Computed values

We ran LDA on InGaO3 (0001) [R-3] (4.7 Å film) and found that its ionization energy is 5.59 eV.

When In3P2Sb (010) [Imm2] (19.3 Å film) is calculated with HSE, the ionization energy is 4.94 eV.